Simulation summary

We ran r2SCAN on FeIr₄Ru in #10 and found that its density of states within about 0.2 eV of the Fermi energy is 0.969 states/eV per atom, its spin polarization near EF is 15.79 % and its largest atomic spin magnetic moment is 3.081 μ_B.

When Hf3TiN2 in Amm2 is calculated with HSE06, the density of states within about 0.2 eV of the Fermi energy is 0.308 states/eV per atom.